DFT results

a-SiO₂ surface at a coverage of 4.1 Si-CH₃ nm⁻², etch step (*O)3Si(CH3) + HCl(g) → (*O)3SiCl + CH4(g) (HCl replacing CH3), four-coordinate Si site, Si-O = 1.62/1.64/1.67 Å and Si-C = 1.85 Å in the initial state, 1.85 Å bond dissociates, 1.45 nm² periodic cell / r2SCAN+rVV10 (remark: not checked against measurements; one patch of a glass that a learned potential made; one site of one small amorphous model) / adsorption energy before reaction (negative if bound): -0.32 eV
Si(110) with a monolayer of H (one on each outermost Si atom), etch step (*Si)(*SiH)2SiH + CF2(g) → (*Si)(*SiH)SiH-CF2-*SiH (CF2 inserting into the Si-Si chain bond), cell area 1.25 nm² / RPBE//r2SCAN+rVV10 (remark: not checked against measurements) / adsorption energy before reaction (negative if bound): 0.09 eV / reaction energy (from the separated reactants to the product): -0.79 eV